Computed values

LAK on r2SCAN geometries predicts that a Zn atom (bonded to 5 O; 2.40 Å from the defect) at interstitial H (charge -1; as a hydroxyl; nearest metals Zn at 2.4 Å, Ga at 2.4 Å, Ga at 2.8 Å, Ga at 3.4 Å and Ga at 3.6 Å) in a-InGaZnO4 obtained at a quenching rate of 270 K ps⁻¹ (remark: such values missed their lab check; a learned potential made the glass; metals trap two of the electrons, and in HSE06 such forms are almost never as stable as charge +1; includes a lasting rearrangement of the glass) has a zinc-67 quadrupolar coupling C_Q of 8.1 MHz. optB88-vdW//rev-vdW-DF2 predicts that the fragmentation of surface-bound Al(CH3CH(CH2)CH3)3Cl into Al(CH3CH(CH2)CH3)2Cl and CH3CH(CH2)CH3 adsorbates on the aluminum-terminated (100) face of RuAl (remark: the same calculation in rev-vdW-DF2 missed its lab check; only an estimate, as no saddle converged) has a forward activation barrier from the adsorbed reactant of 0.79 eV. LDA gives B3-type ZnO with Mg at 75% cation-site occupancy (no applied stress, one SQS realization with cell contents Mg36Zn12O48) (remark: not checked against measurements) an a of 4.510 Å. HSE06 on r2SCAN+rVV10 geometries gives a 4-layer stack of WSe2 in AbA CaC AcA CbC stacking (sites lettered from the bottom, anions in capitals) (remark: not checked against measurements) a theoretical energy gap of 1.67 eV. HSE06-D3//r2SCAN+rVV10 gives acetylacetone (enol) adsorbed on amorphous SiO2 with 4.1 Si-CH3 per nm² (non-dissociative adsorption, θ = 0.69 nm⁻²) (remark: not checked against measurements; one small patch, and a learned potential made the glass; at best metastable, as a reacted form is lower in r2SCAN+rVV10) an E_slab+ads − E_slab − E_ads,free of -0.70 eV. HSE06 gives a substitutional Al impurity at the Ti site in tetragonal SrTiO3 (charge +1, spin 1, about C1 symmetry, nucleus: O with 2 Ti at 1.90 to 2.04 Å and 2 Sr at 2.67 to 2.72 Å, 2.72 Å from the atom with the most spin, mean of 2 alike) (remark: some of the distortion may be the host's own) a ¹⁷O principal hyperfine coupling constant (smallest in magnitude) of 0.61 MHz, a ¹⁷O HFC principal value Aii (second largest in magnitude) of 0.71 MHz, a ¹⁷O HFC principal value Aii (greatest in magnitude) of -13.3 MHz and a core spin-polarisation contribution to A_iso(¹⁷O) of 3.98 MHz. PBE0-D3(BJ)//ωB97X-D3(BJ) gives the gas-phase reaction e + SnH3(NiPr2) → SnH3 + NiPr2⁺ + 2e with rearrangement of the cation (remark: not checked against measurements) a thermochemical threshold Eth(0 K) of 7.52 eV. r2SCAN+rVV10 predicts that one H2 molecule in organosilica glass (SiCOH) with Si:CH3 = 3:1 (model composition Si30C10O55H30) (at the transition state in the bottleneck of one cell, centered 2.01 Å from the nearest atom of the unperturbed glass, shortest contact H···H 2.19 Å) (remark: the glass is a bond-switching model) has a highest harmonic vibrational wavenumber of the guest in the rigid glass of 4410 cm-1, a 2nd highest harmonic eigenfrequency of the guest with the glass immobilised of 360 cm-1, a 3rd highest harmonic eigenfrequency of the guest with the glass immobilised of 220 cm-1 and a 4th highest harmonic frequency of the guest (host atoms fixed) of 190 cm-1. DD-PBE0 predicts that oxygen interstitial (O_i) in a-In-Ga-Zn-O with In:Ga:Zn = 3:1:1 (where the defect of charge 0 is a peroxide species, first O coordinated to Ga at 1.89 Å and In at 2.23 Å, second to Zn at 2.03 Å and In at 2.24 Å) (remark: a learned potential made the glass; not checked against measurements, and a related check on crystals missed; a single hole may be bound too weakly; one site in one model) has an acceptor level (0/-) below Ec of 0.14 eV, a double acceptor level (-/2-) below Ec of 1.44 eV, an acceptor level (0/-) above Ev of 2.94 eV and a double acceptor level (-/2-) above Ev of 1.64 eV. r2SCAN ΔSCF on r2SCAN+rVV10 geometries predicts that an O atom (bonded to O and Al of the surface; accepting an H bond from O) of adsorbed atomic O on a-Al2O3 functionalized with OH at 7.2 groups/nm² (surface coverage 0.90 nm⁻²) (remark: one small patch, and a learned potential made the glass; the surface is metastable, as it has a lower form; at best metastable, as a reacted form is lower; a bond of the surface opens; less sure, as electrons probably drifted into a level that the hole pulls down) has an O 1s binding energy (referenced to the vacuum level of the adsorbate-free surface, calibrated to one measured line) of 537.49 eV, a ΔBE(O 1s) vs. the substrate peak of 1.46 eV and a final-state component of the O 1s CLS (referenced to the substrate line) of -0.28 eV. PBEsol gives the P21/c polymorph of HfO2 with an overall cation-site La occupancy of 6.25%, a compensating O-site vacancy fraction of 1.56% and the dopants ordered to fill contiguous cation planes one at a time, perpendicular to the polar polymorph's c axis (Hf30La2O63 periodic cell, no epitaxial constraint, relaxed lattice) (remark: not checked against measurements) an energy difference from the polar Pca2_1 phase, E − E(Pca2_1) of -30.5 meV per formula unit. r2SCAN-D4//ωB97X-D3(BJ) predicts that the gas-phase dissociative electron attachment e⁻ + HfMeCl → HfMe + Cl⁻ (remark: not checked against measurements) has a thermochemical threshold Eth(0 K) of 1.75 eV. rev-vdW-DF2 predicts that Ta(NH2)I5 adsorbed on N-terminated ε-TaN(10-11) (remark: this method missed its lab check; some starts fell apart, so it may be short-lived) has an energy of formation from Ta(s), HI(g), NH3(g) and H2(g) of -7.90 eV. transition-state theory on rev-vdW-DF2//r2SCAN+rVV10 gives the reaction Hf(NO3)4 → HfN4O12* (with its ring open) on clean Co(0001) surface (0.84 nm² periodic slab, gas held at 10 Pa) (remark: this method missed its lab check on sticking probabilities; a lower path may exist; a lower, reacted state exists) a log10 of the site-normalised net rate (s⁻¹) at 150 °C, parallel reactions not considered of 4.1, a log10 of the site-normalised net rate (s⁻¹) at 250 °C, parallel reactions not considered of 4.0, a log10 of the site-normalised net rate (s⁻¹) at 350 °C, parallel reactions not considered of 4.0 and a log10 of the site-normalised net rate (s⁻¹) at 450 °C, parallel reactions not considered of 4.0. harmonic transition-state theory on rev-vdW-DF2 gives the reaction CH3O* → HCHO* + H* on Al/Ir-terminated IrAl(110) (remark: this method missed its lab check on barriers) a log10 of the forward rate constant in s⁻¹ at 200 °C of 3.6, a log10 of the forward rate constant in s⁻¹ at 300 °C of 5.1, a log10 of the forward rate constant in s⁻¹ at 400 °C of 6.2 and a log10 of the site-normalized backward rate constant in s⁻¹ at unit coverages, 300 °C of 4.7. r2SCAN with HSE06 band edges predicts that a substitutional Ga impurity at the Mg site in rutile MgF2 (remark: this method missed its lab check on levels) has a ZPL position for hole capture by a center of charge -1 of 6.89 eV, a reorganisation energy λ for hole capture by a centre of charge -1 of 2.26 eV, a ⟨ħω⟩ (h⁺ capture, initial q = -1) of 49 meV, a lower-bound estimate of the Huang–Rhys parameter S for hole trapping in charge state -1 of 46.6, a ΔEb (classical, nonradiative hole capture, q = -1) of 2.37 eV and a PL band width W(300 K) for hole capture by the -1 state of 0.91 eV.